Simulation summary

Calculations on Pt_3 adsorbed on pristine rutile TiO₂(110) (lowest form found, unreacted with the surface) with PBEsol (remark: the same calculation in r2SCAN+rVV10 missed its lab check; the program warned about an electronic state; depends on the slab's thickness) yield a binding energy per atom against free atoms (positive if bound) of 4.16 eV.